When chlorine substituting for oxygen in amorphous InGaZnO4 with a low density of 5.53 g/cm³ (charge -1, as a chloride ion, with two electrons trapped near it, with Cl bonded to Zn at 2.41 Å, Zn at 2.62 Å, In at 2.74 Å) is calculated with r²SCAN (remark: a learned potential made the glass; in a larger cell the conduction band may take its electrons), the ω_max of the defect (harmonic, host fixed) is 227 1/cm and the Bader charge q_Bader of that Cl is -0.69 e.